First-principles data

compound	symmetry	theory	remark	result
ScFeAl5	P4/mmm	r²SCAN	-	net magnetization 0.0 μB per atom
BaSb2Se2S2	P-1	r²SCAN	without LO-TO splitting	highest optical phonon frequency at Γ 384 cm^-1